DFT results

According to ωB97M-V/SMD//B3LYP-D4, the aqueous cleavage of the Al-N bond of Al(OH)2(H2O)-NHAl(OH)2(H2O) (a cluster model of AlN) by HF2⁻ with NH4⁺ (3 further explicit waters, etchant at 1 mol/L, its parts already together, a path on which the metal first binds the new group) (remark: this method missed its lab check; includes the metal's uptake of water; the metal may hold too few waters; forms with a further bridge, which can be much lower, were left out) has an electronic energy of the product complex relative to the separated reactants of -178.1 kJ/mol. At the ωB97M-V/SMD//B3LYP-D4 level, Si–N bond cleavage in Si(CH3)2(NH2)-NHSiH3 (a cluster model of SiCN) by HF2⁻ in aqueous solution (associative attack at 1 molar etchant, with 3 more water molecules included explicitly) (remark: this method missed its lab check) shows an electronic energy of the product complex relative to the separated reactants of -75.7 kJ/mol.